DFT results

NiCuAuIn in F-43m by DFT-r2SCAN -> computed band gap 0.00 eV
AsPS4 in P-1 by DFT-r2SCAN -> r2SCAN gap without SOC 2.49 eV
Er2AlSi2 in Immm by DFT-r2SCAN -> ε″ (interband, 0.5 eV) 23, ε″ (interband, 0.75 eV) 17, ε″ (interband, 1 eV) 16, ε″ (interband, 1.25 eV) 17, ε″ (interband, 1.5 eV) 22, ε″ (interband, 2 eV) 19
Y2Cu4Ga3Al in P-4m2 by DFT-r2SCAN -> ε″ (interband, 3 eV) 10, ε″ (interband, 5 eV) 8.6
LaZrTaIr2 in I-4m2 by DFT-r2SCAN -> La-site Vzz 7.66 ×10²¹ V/m², La-site field-gradient asymmetry parameter 0.00, La quadrupolar coupling constant CQ (absolute value) 38.2 MHz, highest NQR transition frequency for La 8.18 MHz, Zr-site Vzz 12.2 ×10²¹ V/m², Zr-site field-gradient asymmetry parameter 0.00
Y4PtTeSe2 in P2/m by r²SCAN+rVV10 -> stiffness matrix element C11 116 GPa, stiffness matrix element C12 41.8 GPa, stiffness matrix element C13 49.1 GPa, stiffness matrix element C22 125 GPa, stiffness matrix element C23 52.2 GPa, stiffness matrix element C33 104 GPa
TiFeRhGe in F-43m by DFT-r2SCAN -> largest sphere-integrated spin magnetic moment 1.98 μB
U2PtC2 in I4/mmm by DFT-r2SCAN -> Drude plasma energy ħΩ_p 3.12 eV, root-mean-square Fermi velocity 3.07 ×10⁵ m/s, resistivity–mean free path product (ρλ) 18.3 ×10⁻¹⁶ Ω m², lowest plasma frequency ωp 1.58 eV, maximum plasma energy ħω_p 3.65 eV, best-axis ρλ 13.9 ×10⁻¹⁶ Ω m²